| compound | space group | case | theory | remark | result |
|---|---|---|---|---|---|
| InGaZnO₄ (indium gallium zinc oxide) | P2/m | Zn antisite on the Ga site (Zn_Ga), with its cations ordered, net spin 2 μB at charge +1 and 1 μB at charge 0, in a metastable form at charge +1 | r²SCAN | one charge would lose its carrier to a band; depends on the cell's size; from an extrapolated curve; such barriers missed their lab check, and real ones can be far lower | electron capture barrier Eb (classical, CCD, initial charge state q = +1) 2.10 eV; Marcus barrier for conduction-band electron capture by the +1 charge state 2.23 eV; Marcus hole-capture barrier, q = 0 0.14 eV |
| isolated neutral K–Ti atom pair | - | lowest electronic state found, spin-unrestricted | scalar-relativistic r²SCAN | - | N↑ − N↓ at 0.2 Å separation 1; N↑ − N↓ at 0.25 Å separation 3; N↑ − N↓ at 0.3 Å separation 3; N↑ − N↓ at 0.35 Å separation 3; N↑ − N↓ at 0.4 Å separation 1; N↑ − N↓ at 0.45 Å separation 1 |